Calculations on C9H18N2O3S [P21] with r2SCAN+rVV10 yield a nearest neighbours (H–N) of 1.01 Å, a nearest neighbours (C–H) of 1.09 Å, a nearest neighbours (C–O) of 1.24 Å, a nearest neighbours (O–S) of 1.44 Å and a nearest neighbours (C–C) of 1.52 Å. Calculations on tetragonal Mn₄Y₃CaSi₄ [#99] with r²SCAN yield a formation energy of -0.6 eV/atom. With r2SCAN+rVV10 shifted to the HSE06 gap, we obtain for monoclinic UDy₂Rb₂S₆ [#12] a refractive index at long wavelengths of 2.05, an electronic permittivity of 4.21, a refractive index at 589 nm of 2.12, a birefringence at long wavelengths of 0.145, a birefringence at 589 nm of 0.177 and an onset of direct absorption at 1 per μm of 2.79 eV. With r²SCAN, we obtain for Ti3Ta2Rh [Cmmm] a mean Bader charge (Ti) of 1.08 e, a mean Bader charge (Ta) of -0.75 e and a mean Bader charge (Rh) of -1.75 e. With r²SCAN, we obtain for monoclinic Bi₂ZnPd₈ [#12] a colour CIELAB (L*) of 81, a colour CIELAB (a*) of 0.00, a colour CIELAB (b*) of 3 and a colour CIELAB (C*) of 3. Calculations on MgRuCuSn [F-43m] with r²SCAN yield a formation energy of 0.0 eV/atom. With r²SCAN, we obtain for trigonal Sn₂In₂LaBa [#164] a formation energy of -0.7 eV/atom. Calculations on cubic lithium tetracyanoborate (LiBC₄N₄) [#215] with r²SCAN yield an elastic constant (C11) of 33.8 GPa, an elastic constant (C12) of 28.1 GPa and an elastic constant (C44) of 8.7 GPa. With r2SCAN+U, we obtain for trigonal PuYNaCl₆ [#163] a mean Bader charge (Na) of 0.89 e, a mean Bader charge (Y) of 2.18 e, a mean Bader charge (Pu) of 1.64 e and a mean Bader charge (Cl) of -0.78 e. Calculations on tetragonal MnBa₄As₄ [#137] with r2SCAN+rVV10 yield a resistivity times mean free path along worst axis of 198 ×10⁻¹⁶ Ω m² and a spin polarisation of current of 100 %. With r²SCAN, we obtain for tetragonal CuTi₂Zr [#123] a mean Bader basin volume (Zr) of 20.4 Å³, a mean Bader basin volume (Ti) of 14.4 Å³ and a mean Bader basin volume (Cu) of 18.9 Å³. Calculations on hexagonal Pb₃Gd₅ [#193] with r²SCAN yield a site moments (Pb) of -0.14 μB. With HSE06, we obtain for triclinic CsCoS₂O₈ [#2] a sizes of the largest moments within atomic spheres (Co) of 3.14 μB and a sizes of the largest moments within atomic spheres (O) of 0.10 μB. With r²SCAN, we obtain for WNi9Sn2 [P4/mmm] an interband ε2 (0.5 eV) of 43, an interband ε2 (0.75 eV) of 60, an interband ε2 (1 eV) of 63, an interband ε2 (1.25 eV) of 57, an interband ε2 (1.5 eV) of 44 and an interband ε2 (2 eV) of 23. Calculations on rhombohedral In₃Mg₂ [#166] with r²SCAN yield a formation energy of -0.1 eV/atom. With r²SCAN, we obtain for orthorhombic SnAl₃Nb₁₂ [#47] a unscreened plasma energy of free electrons of 3.10 eV, a least unscreened plasma energy over polarisations of 3.02 eV, a lowest plasmon of 18.98 eV, a plasmonic quality −ε1/ε2 at 633 nm of 0.01, a sunlight absorbed by an opaque piece of 37 % and a daylight through a 10 nm film of 18 %. With r2SCAN+U, we obtain for Mg2CrO2(BO3) [Pbam] an electron mass (along c) of 1.7 m_e and an electron mass (along b) of 4.3 m_e. Calculations on Ni2FeAsO6 [R3] with HSE06 yield a theoretical band gap of 3.1 eV. Calculations on In3WO7 [P1] with HSE06 yield a theoretical band gap of 1.1 eV. Calculations on Ba2SrB18 [P4/mmm] with r²SCAN yield an elastic constant (C11) of 409 GPa, an elastic constant (C12) of 22.1 GPa, an elastic constant (C13) of 22.6 GPa, an elastic constant (C33) of 407 GPa, an elastic constant (C44) of 101 GPa and an elastic constant (C66) of 104 GPa. With r²SCAN, we obtain for rhombohedral palladium monotelluride (PdTe) [#160] a states at the Fermi level per eV per atom of its element (Pd 4d) of 0.29, a states at the Fermi level per eV per atom of its element (Te 5s) of 0.035 and a states at the Fermi level per eV per atom of its element (Te 5p) of 0.48. Calculations on orthorhombic InAu₂Sb [#38] with r²SCAN yield a unscreened plasma energy of free electrons of 7.35 eV, a least unscreened plasma energy over polarisations of 6.38 eV, a lowest plasmon of 11.01 eV, a plasmonic quality −ε1/ε2 at 633 nm of 1.3, a sunlight absorbed by an opaque piece of 22 % and a daylight through a 10 nm film of 19 %. Calculations on monoclinic ZnCu₂SiTe₂S₂ [#5] with r²SCAN yield an elastic constant (C11) of 112 GPa, an elastic constant (C12) of 55.9 GPa, an elastic constant (C13) of 42.9 GPa, an elastic constant (C22) of 95.6 GPa, an elastic constant (C23) of 55.3 GPa and an elastic constant (C33) of 107 GPa. Calculations on Ba2MgAu4In3 [P-4m2] with r²SCAN yield a formation energy of -0.6 eV/atom.